Calculated properties

Compound; Space group; System; Functional; Remark; Result
WSTe; Cm; neutral Te-on-S antisite (site 4 of 4), 24-atom cell; HSE06; -; "calculated widest gap near the Fermi level 1.114 eV; calculated gap between filled and empty levels 1.114 eV"
La5 N1 S4(11-20) surface; R-3m; 7.9 Å thick layer; r2SCAN; -; work function 2.0 eV
Al1 As1 Ga2 P2; C2; -; GFN1-xTB (tight binding); doubtful: it relaxed to a cell whose proportions differ from the given one's by over 8%; volume 18 Å³/atom
Ag2 Al4 Ga1(11-20) surface; R-3m; 4.5 Å thick layer; LDA; -; work function 4.4 eV
Cu1 In1 Sc1(10-10) surface; P-62m; 6.3 Å thick layer; vdW-DF2; doubtful: it includes the strain energy of another functional's geometry; surface energy 1.0 J/m2
YPd3Au4; I4/mmm; (100) surface, 6.1 Å film; HSE06; -; calculated band gap 0.0 eV
Co2 Ru1 W1; P4/mmm; neutral Co vacancy, 32-site supercell; r2SCAN; -; "mean outward shift of the defect site's first shell of neighbours -0.016 Å; largest shift of a host atom 0.064 Å"
Sc2CSe; R3m; (11-20) surface, 5.6 Å film; HSE06; -; surface energy 0.8 J/m2